Simulation summary

crystal	space group	system	method	remark	initial-state shift in O 1s core-electron binding energy (ΔCEBE) from its perfect-crystal value, for a single atom 3.8 Å from the defect center [eV]
ordered Hf₀.₅Zr₀.₅O₂	Pc	Al-for-Hf substitution adjacent to a Ga-for-Hf substitution, polar orthorhombic phase, alternating Hf/Zr (001) layers, charge state -2	DFT (r2SCAN)	such values missed their lab check	-0.37